Computed values

crystal, space group, functional, remark, hole conductivity effective mass (directional harmonic mean) [m_e]
ClFH4K6, C2/m, GGA-PBEsol, doubtful, 2.847